DFT results

[HISS] near-interfacial V_O defect (neighbor substitution: 2 Hf → 2 Al) in the all-amorphous HfO2/In2O3 heterostructure, 0.0 Å deep in a-HfO2, measured from interface 1 (remark: one site in one model; a metastable level in HSE06; the same calculation in HSE06 missed its lab check): trap energy E_T − E_V for the +2/+1 transition, with respect to the a-In2O3 valence band = 2.86 eV